Compound & System & Theory & Remark & Gibbs free energy of the reactant complex relative to the separated reactants at 25 °C [kJ mol⁻¹] & Gibbs free energy of the first transition state (Si-O bond formation) relative to the separated reactants at 25 °C [kJ mol⁻¹] & G_rel of the intermediate (adduct, 25 °C, separated reactants as reference) [kJ mol⁻¹] & ΔG(isolated reactants → transition state 2) for Si–C cleavage accompanied by H transfer at 25 °C [kJ mol⁻¹] & ΔG_PC relative to isolated reactants (T = 25 °C) [kJ mol⁻¹] \\
\hline
Si–C bond cleavage in the SiC or SiCO cluster model Si(OH)3-CH2SiH3 by OH⁻ in aqueous solution & 2 extra explicit H2O, [etchant] = 1 M, associative pathway & LC-ωPBE-D3(BJ)/SMD//B3LYP-D4 & this method missed its lab check & -13.8 & 45.7 & 25.5 & 96.0 & -83.1 \\